(110) surface of silicon with every outermost atom terminated by a single hydrogen atom, etch step (*Si)(*SiH)2SiH + HBr(g) → (*Si)(*SiH)2SiBr + H2(g) (HBr replacing H), simulation box with 1.25 nm² in-plane area; r2SCAN+rVV10; ZPE(TS) − ZPE(adsorbed reactant): -0.02 eV; zero-point correction to the barrier measured from the separated reactants: 0.00 eV; ΔE_ZPE of adsorption into the pre-reaction state: 0.02 eV; ΔZPE of reaction (isolated reactants to isolated products): -0.07 eV
(101)-oriented α-cristobalite SiO₂ with 4.9 single surface silanol groups per square nanometer, etch step (*CH2)2(*O)SiF + HF(g) → (*CH2)2SiF2 + *OH (HF breaking the Si-O back bond; CH2 in place of two of the site's O neighbours), simulation box with 1.63 nm² in-plane area; r2SCAN+rVV10; ZPE(TS) − ZPE(adsorbed reactant): -0.03 eV; zero-point correction to the barrier measured from the separated reactants: 0.04 eV; ΔE_ZPE of adsorption into the pre-reaction state: 0.08 eV; change in zero-point energy from the separated reactants to the product: 0.10 eV